Calculated properties

HgZn<sub>5</sub>S<sub>3</sub>Te<sub>3</sub> (space group P3m1), Te<sub>i</sub><sup>0</sup> center, 36-atom supercell, referenced to the pure elements | hybrid DFT (HSE06) (remark: doubtful: it includes the strain energy of another functional's geometry) | defect formation energy: 2.02 eV
ordered NbW<sub>2.5</sub>Mo<sub>2.5</sub> (space group C2/m) | SevenNet-0 (machine-learned potential) | isotropic shear modulus μ (Hill approximation): 35.70 GPa | polycrystalline Young's modulus (Hill): 102.6 GPa | Hill-averaged Poisson ratio: 0.437